Simulation summary

CuBaSi(100) slab (space group #129), 4.2 Å thick by PET-OMAD-S (machine-learned potential) -> specific surface energy 0.70 J/m^2
khatyrkite (CuAl2), (101) surface, 7.5 Å thick by PET-OMat-S (machine-learned potential) -> specific surface energy 1.06 J/m^2
ordered In0.2Ga0.8P(100) slab (space group #119), 7.8 Å thick by mBEEF (remark: doubtful: it includes the strain energy of another functional's geometry) -> specific surface energy 0.78 J/m^2
Mn2AsSb (space group P-6m2), (11-20) surface, 5.6 Å film by HSE06 (remark: doubtful: it includes the strain energy of another functional's geometry) -> specific surface energy 0.92 J/m^2